First-principles data

When a free-standing Hf0.5Zr0.5O2 slab (parent phase: polar orthorhombic Pca21, orientation: (100), cation layers: 2) (polar c axis, alternating Hf/Zr layers, bare surfaces named for the polarization before relaxation) is calculated with r²SCAN+rVV10 (remark: not checked against measurements; the film left that phase as it relaxed, and what it became depends on the search), the avg. bond length (cation layer no. 1 from the +P surface) is 2.026 angstrom and the avg. bond length (cation layer no. 2 from the +P surface) is 2.026 angstrom.
When a freestanding HfO2 membrane with (110) faces and 6 cation layers, derived from the tetragonal P42/nmc polymorph (indexed with a = 3.6 Å, b = 3.6 Å, c = 5.2 Å, 1 × (O → 2 F) per 26 Å² surface cell on each side) is calculated with r²SCAN+rVV10 (remark: not checked against measurements; it may have no barrier to the lower form; only metastable), the average bond distance in metal layer 1 counting from the face with the higher vacuum energy is 2.086 angstrom, the average bond distance in metal layer 2 counting from the face with the higher vacuum energy is 2.156 angstrom, the average bond distance in metal layer 3 counting from the face with the higher vacuum energy is 2.138 angstrom, the average bond distance in metal layer 4 counting from the face with the higher vacuum energy is 2.144 angstrom, the average bond distance in metal layer 5 counting from the face with the higher vacuum energy is 2.160 angstrom and the average bond distance in metal layer 6 counting from the face with the higher vacuum energy is 2.094 angstrom.
We ran r²SCAN+rVV10 on a free-standing (110) film of 4 cation layers cut from non-polar orthorhombic (Pbcn) ZrO2 (indexed on a 5.0 × 5.6 × 5.2 Å cell, bare) (remark: not checked against measurements; the Pbcn crystal isn't quite a minimum; it may have no barrier to the lower form; only metastable) and found that its mean cation–anion bond length in cation layer 1 (numbered from the surface, average of the two faces) is 2.094 angstrom and its mean cation–anion bond length in cation layer 2 (numbered from the surface, average of the two faces) is 2.126 angstrom.